Task: estimate the transition-state theory on rev-vdW-DF2//r2SCAN+rVV10 result for (cyclopentadienyl)tris(dimethylamido)hafnium adsorbed on a full inhibitor layer of CF3COOH (bound by CF3COOH → C2OF3* + O* + ½ H2; 3.4 per nm²), less one molecule per cell, on bare W(110) surface (1.48 nm² cell) (remark: not checked against measurements; with estimated vibrations).
Answer: Ea(molecular desorption, 250 °C) in the Arrhenius rate law 1.30 eV, log10 of the molecular desorption rate constant in s⁻¹ at 150 °C 8.5 and log10 of the molecular desorption rate constant in s⁻¹ at 250 °C 11.5

Task: estimate the transition-state theory on ωB97M-V//r2SCAN+rVV10 result for butyl(dimethylamino)dimethylsilane adsorbed on methylated amorphous SiO2 (a model of SiOCH), with 2.8 Si-CH3 and 1.4 OH per nm² (1.45 nm² cell) (remark: not checked against measurements; one patch of a glass that a learned potential made; the slab may have a lower form).
Answer: Ea(molecular desorption, 250 °C) in the Arrhenius rate law 0.96 eV, log10 of the molecular desorption rate constant in s⁻¹ at 150 °C 7.7, log10 of the molecular desorption rate constant in s⁻¹ at 250 °C 9.9, log10 of the molecular desorption rate constant in s⁻¹ at 350 °C 11.4 and log10 of the molecular desorption rate constant in s⁻¹ at 450 °C 12.4